We ran r2SCAN on HSE06 geometries on Ge on the In site neighboring Zn on the In site (GeIn–ZnIn) in bixbyite diindium trioxide (charge +1, spin 1/2, on the In site with 6 O at a mean 2.18 Å and the In site with 6 O at a mean 2.19 Å, about C1 symmetry, nucleus: In with 6 O at 2.11 to 2.27 Å, 2.27 Å from the atom with the most spin) (remark: a lower, rearranged state exists) and found that its indium-115 quadrupole coupling constant eQV_zz/h is 151 MHz and its local spin population from Voronoi analysis is -0.004 electrons.